Computed values

PET-MAD-S 1.6 (machine-learned potential) predicts that ordered Mg0.5Hg0.25Zn0.25Te (space group R3m, rhombohedral) has a lowest zone-centre optic mode frequency (negative when imaginary) of 21.40 cm^-1, a lattice thermal conductivity at room temperature, averaged over x, y and z of 2.808 W/(m·K), a 300 K lattice thermal conductivity (LTC) transverse to the c axis of 3.614 W/(m·K), a lattice thermal conductivity in the c direction at room temperature of 1.197 W/(m·K) and a direction-averaged lattice contribution to the thermal conductivity at room temperature with every element isotopically pure of 2.880 W/(m·K).
r2SCAN gives CdAuSn (space group F-43m, cubic) an intrinsic resistivity at 300 K of 9 μΩ·cm.
PET-MAD-S 1.6 (machine-learned potential) gives CaAg4P2 (space group Cmmm, orthorhombic) a shear modulus (VRH average) of 23.71 GPa, an E_VRH of 64.52 GPa, a ν_VRH of 0.360, a longitudinal sound speed in the polycrystalline material of 3.984 km/s, a transverse wave speed cT in a polycrystalline solid of 1.861 km/s and a Debye temperature from elastic constants of 235.9 K.
r2SCAN predicts that SnZrF6 (space group Fm-3m, cubic) has an E_form of -3.4 eV atom⁻¹.
r2SCAN+D4 gives Zn2AsN3 (space group Cmc21, orthorhombic) an ε∞ (isotropic average) of 5.718 and a static refractive index n(0) averaged over directions of 2.391.
PBEsol gives In3NPSb (space group P1, triclinic) a N(E) within ~0.4 eV of EF of 0.149 states/eV per atom.
HSE06 predicts that AgNaCdSiS4 (space group I-4, tetragonal) has a C13 of 38.88 GPa, a C33 of 71.83 GPa, a C44 of 16.27 GPa, a ν_VRH of 0.351, a longitudinal sound speed in the polycrystalline material of 4.476 km/s and a transverse wave speed cT in a polycrystalline solid of 2.144 km/s.
r2SCAN gives BaMg3Se4 (space group Pm-3m, cubic) a cell volume per atom of 26 A^3/atom.